Simulation summary

compound & space group & theory & result \\
\hline
monoclinic cesium tetrachloromercurate & P2$_{1}$, monoclinic & PBEsol & mean Hg–neighbor distance (4 nearest neighbors) 2.499 Å \\
monoclinic Mg$_{2}$Cd$_{2}$ZnHg$_{3}$Te$_{8}$ & Cm, monoclinic & r2SCAN & mean Hg–neighbor distance (4 nearest neighbors) 2.846 Å; mean Zn–neighbor distance (4 nearest neighbors) 2.678 Å \\